DFT results

## Hf4C3 in R-3m, (10-11) surface, 8.5 Å film
DFT-r2SCAN results
mean distance to the nearest neighbour: 2.180 Å
distance between the film's outermost nuclei: 7.747 Å
shortest distance between two atoms: 2.023 Å

## V6Mo in R-3, No. 148, (11-20) facet, 5.6 Å thin film
DFT-r2SCAN results
mean distance to the nearest neighbour: 2.455 Å
distance between the film's outermost nuclei: 4.493 Å
shortest distance between two atoms: 2.443 Å

## Pd3Sn4 in R-3m, (10-11) surface, 7.3 Å film
DFT-r2SCAN results
mean distance to the nearest neighbour: 2.686 Å
distance between the film's outermost nuclei: 5.750 Å
shortest distance between two atoms: 2.639 Å

## VMo4GeSi2 in I4/mcm, No. 140, (101) facet, 6.5 Å thin film
DFT-r2SCAN results
mean distance to the nearest neighbour: 2.527 Å
distance between the film's outermost nuclei: 5.300 Å
shortest distance between two atoms: 2.393 Å

## Cr2B in Fddd, No. 70, (010) facet, 3.6 Å thin film
DFT-r2SCAN results
mean distance to the nearest neighbour: 2.047 Å
distance between the film's outermost nuclei: 2.301 Å
shortest distance between two atoms: 1.896 Å

## Nb5In2 in C2/m, No. 12, (100) facet, 14.9 Å thin film
DFT-r2SCAN results
mean distance to the nearest neighbour: 2.823 Å
distance between the film's outermost nuclei: 13.61 Å
shortest distance between two atoms: 2.704 Å

## FrLuS2 in P6_3/mmc, No. 194, (11-20) facet, 9.9 Å thin film
DFT-HSE06 results
mean distance to the nearest neighbour: 2.823 Å
distance between the film's outermost nuclei: 9.767 Å
shortest distance between two atoms: 2.539 Å

## CdTiTeO6 in P312, No. 149, (11-20) facet, 5.2 Å thin film
DFT-HSE06 results
mean distance to the nearest neighbour: 1.858 Å
distance between the film's outermost nuclei: 4.381 Å
shortest distance between two atoms: 1.680 Å

## Sr2CaGa2Ge2 in Immm, No. 71, (010) facet, 11.6 Å thin film
DFT-r2SCAN results
mean distance to the nearest neighbour: 2.790 Å
distance between the film's outermost nuclei: 9.816 Å
shortest distance between two atoms: 2.370 Å

## Cs2TeCl4Br2 in I4/mmm, No. 139, (100) facet, 3.8 Å thin film
DFT-HSE06 results
mean distance to the nearest neighbour: 2.802 Å
distance between the film's outermost nuclei: 3.526 Å
shortest distance between two atoms: 2.552 Å

## D023 MgAg3, (100) facet, 10.2 Å thin film
DFT-r2SCAN results
mean distance to the nearest neighbour: 2.860 Å
distance between the film's outermost nuclei: 8.355 Å
shortest distance between two atoms: 2.824 Å

## CaLaZn in I4mm, (100) surface, 9.0 Å film
DFT-r2SCAN results
mean distance to the nearest neighbour: 3.110 Å
distance between the film's outermost nuclei: 7.274 Å
shortest distance between two atoms: 3.033 Å

## Rb2CrCl4 in I4/mmm, No. 139, (100) facet, 7.4 Å thin film
DFT-r2SCAN results
mean distance to the nearest neighbour: 2.673 Å
distance between the film's outermost nuclei: 5.494 Å
shortest distance between two atoms: 2.383 Å

## TiZnBi, (001)-oriented slab, ~14 Å thick ({001} of the parent tetragonal lattice), outermost Bi replaced by Sb
DFT-PBEsol results
mean distance to the nearest neighbour: 2.773 Å
height between the outermost atoms: 10.98 Å
distance from a replaced site to the nearest atom of the rest of the film: 2.934 Å

## Zr4NO in I4_1md, No. 109, (110) facet, 8.0 Å thin film
DFT-PBEsol results
mean distance to the nearest neighbour: 2.199 Å
distance between the film's outermost nuclei: 6.924 Å
shortest distance between two atoms: 2.113 Å

## Fe4Ir, (110) film, about 9 Å thick ({310} on the underlying cubic axes), with Mo for the outermost Fe
DFT-PBEsol results
mean distance to the nearest neighbour: 2.453 Å
height between the outermost atoms: 8.406 Å
distance from a replaced site to the nearest atom of the rest of the film: 2.426 Å